Computed values

| Crystal | Space group | Case | Method | Density of electronic states g(E) within roughly 0.4 eV on either side of the Fermi level [states/eV per atom] |
|---|---|---|---|---|
| Ti₂Sn₃S₆Se₄ | No. 2 | - | HSE06+D3(BJ) | 0.052 |
| CaRh₂GaSi | No. 129 | Ga-site Cu, 1 of 6 replaced | r2SCAN+SOC | 0.338 |